Relaxed structures from a DFT study of the reaction Ti(CH3)Cl3* → TiCl3* + CH3* on Al-terminated Al3Ti(110) precovered with 3.6 CH3CH(CH2)CH3 per nm²

They can include metastable forms and reference structures, such as a clean host or a free molecule. Learned potentials proposed many of the starting structures, and made any amorphous part.

A slab (Al66C20H45Ti18), relaxed in rev-vdW-DF2 with the first 48 atoms held:
149
Lattice="10.842 0 0 -2.7105 12.9145 0 0 0 27.5" pbc="T T F"
Al 1.355 2.152 6
Al 4.066 2.152 6
Al 6.776 2.152 6
Al 9.487 2.152 6
Al -1.355 6.457 6
Al 1.355 6.457 6
Al 4.066 6.457 6
Al 6.776 6.457 6
Al -1.355 10.762 6
Al 1.355 10.762 6
Al 4.066 10.762 6
Al 6.776 10.762 6
Al 0 0 7.355
Ti 2.711 0 7.355
Al 5.421 0 7.355
Ti 8.132 0 7.355
Ti 0 4.305 7.355
Al 2.71 4.305 7.355
Ti 5.421 4.305 7.355
Al 8.132 4.305 7.355
Al 0 8.61 7.355
Ti 2.711 8.61 7.355
Al 5.421 8.61 7.355
Ti 8.131 8.61 7.355
Al 1.355 2.152 8.71
Al 4.066 2.152 8.71
Al 6.776 2.152 8.71
Al 9.487 2.152 8.71
Al -1.355 6.457 8.71
Al 1.355 6.457 8.71
Al 4.066 6.457 8.71
Al 6.776 6.457 8.71
Al -1.355 10.762 8.71
Al 1.355 10.762 8.71
Al 4.066 10.762 8.71
Al 6.776 10.762 8.71
Ti 0 0 10.066
Al 2.711 0 10.066
Ti 5.421 0 10.066
Al 8.132 0 10.066
Al 0 4.305 10.066
Ti 2.71 4.305 10.066
Al 5.421 4.305 10.066
Ti 8.132 4.305 10.066
Ti 0 8.61 10.066
Al 2.711 8.61 10.066
Ti 5.421 8.61 10.066
Al 8.131 8.61 10.066
Al 4.069 6.461 11.318
Al 9.485 6.452 11.328
Al -1.349 10.767 11.337
Al 1.347 2.146 11.355
Al 6.755 2.145 11.376
Al 4.052 2.156 11.404
Al 1.352 10.758 11.353
Al 9.476 2.152 11.47
Al 1.36 6.448 11.477
Al 6.772 6.472 11.499
Al 4.062 10.755 11.457
Al 6.795 10.786 11.463
Ti 2.714 8.61 12.729
Ti 8.169 8.627 12.739
Ti 8.108 0.002 12.754
Ti -0.01 4.283 12.751
Ti 5.395 4.303 12.759
Ti -0.007 12.912 12.756
Al 10.817 0.023 12.926
Al 8.114 4.263 13.016
Al 2.687 4.359 12.983
Al 0.028 8.54 12.974
Al 5.451 8.709 13.011
Al 2.711 12.861 12.976
Al 9.474 6.425 13.926
Al 4.064 6.498 13.905
Al -1.315 10.742 13.947
Al 4.06 2.144 14.049
Al 6.738 2.129 14.01
Al 1.38 2.179 13.98
Al 1.334 10.74 13.966
Al 9.469 2.08 14.337
Al 1.341 6.47 14.34
Al 6.76 6.457 14.32
Al 4.045 10.77 14.316
Al 6.854 10.785 14.331
H 7.737 12.349 16.106
H 6.718 0.294 16.241
C 9.869 1.996 16.331
H 4.966 4.652 16.305
C 6.703 6.819 16.31
H -1.191 7.381 16.251
H 3.202 9.483 16.35
C 3.707 10.467 16.312
C 7.16 11.419 16.25
H 0.063 1.608 16.417
C 1.499 6.391 16.366
H 7.047 7.868 16.368
H -1.142 10.099 16.356
H 1.947 11.734 16.406
H 7.686 3.72 16.511
H -0.701 4.135 16.523
H 4.579 7.164 16.495
H 2.581 6.474 16.567
H 6.158 11.75 16.568
H 1.215 5.364 16.666
H 9.229 1.22 16.786
H 7.489 6.217 16.796
H 4.665 10.337 16.847
H 0.956 8.43 16.854
C 2.849 11.524 17.028
C 9.743 3.298 17.13
C 5.385 6.661 17.078
C -0.749 7.184 17.246
C 0.76 7.411 17.248
H -1.123 11.674 17.203
C 3.595 12.849 17.2
C 5 5.192 17.267
H 7.498 9.555 17.333
C -1.494 10.636 17.259
C 8.275 3.589 17.435
C 7.824 10.61 17.376
H -0.986 6.145 17.523
H 5.646 0.72 17.603
H 4.014 5.093 17.747
H 5.739 4.684 17.907
H 4.439 12.728 17.9
H 7.828 2.755 18.003
H 8.16 4.503 18.038
H -1.268 7.848 17.954
H -1.007 10.147 18.117
H 0.785 3.071 18.216
H 5.623 8.454 18.314
H 1.745 10.108 18.274
C -0.284 3.23 18.427
C 5.458 7.373 18.437
C 2.348 11.02 18.386
C 1.288 7.353 18.688
H 2.363 7.583 18.726
C 7.404 11.165 18.745
H 7.71 12.221 18.842
H 6.312 11.118 18.874
H 1.729 11.78 18.892
H -0.381 4.157 19.017
H 6.294 6.967 19.032
H 4.533 7.232 19.018
H 3.2 10.781 19.044
H 10.21 2.392 19.055
H 1.143 6.343 19.107
H 0.763 8.069 19.341
H 7.869 10.598 19.568
